According to DFT-r2SCAN, NiCu6Sn2 (P3m1) has an E_f of 0.03 eV per atom.

At the DFT-HSE06 level, LaAuI2 (C2/m) shows a calculated bandgap energy of 1.90 eV.

At the r²SCAN+rVV10 level, the (100) surface of Na3TaSe4 (I-43m) shows a surface energy per unit area of 0.32 J/m^2.

According to r²SCAN+U, Cu3Al2IrO6 (C2/m) has a B0 of 186 GPa.

At the DFT-HSE06 level, CsGdO2 (P63/mmc) shows a calculated bandgap energy of 4.20 eV.

At the r²SCANh level, Sr11Sb4Te5 (Cc) shows a calculated bandgap energy of 2.28 eV.

According to DFT-r2SCAN, Cs3TlNi2Te4 (Cmcm) has a V/N of 35.4 Å³/atom.

At the DFT-r2SCAN level, pyrochlore Sr2Bi2O7 shows a V/N of 15.2 Å³/atom.

According to r²SCAN+rVV10, ordered Hf0.5Zr0.5O2 (P21/c) has an E_f of -3.77 eV per atom.

According to r²SCAN+D4, the V3Te3I(0001) surface (P3m1) has a surface energy per unit area of 0.12 J/m^2.

According to BEEF-vdW, Zn2PtO4 (Cm) has an E_f of -1.03 eV per atom.

At the DFT-r2SCAN level, the ScTi5N3(111) surface (Pmn21) shows a surface energy per unit area of 2.50 J/m^2.

According to DFT-r2SCAN, MnNi12Ga2Sb (I4/mmm) has an E_f of -0.20 eV per atom.

At the DFT-r2SCAN level, CaPd2O5 (P-1) shows a ρ of 5.33 g/cm3, an energy relative to competing phases of 20 meV/atom and a crystal binding energy relative to isolated atoms of 4.29 eV per atom.

According to DFT-r2SCAN, YCuSe2 (Pnma) has a V/N of 23.5 Å³/atom.

According to DFT-r2SCAN, interstitial H in LiMnPd2 (Fm-3m) has a binding energy Eb of one inserted H atom of -0.13 eV, an effective volume of one added hydrogen atom of 3.4 Å^3, a net cell magnetic moment change ΔM for one added H atom of 0.23 Bohr magnetons and a net magnetic moment reduction caused by one added H atom of -0.23 Bohr magnetons.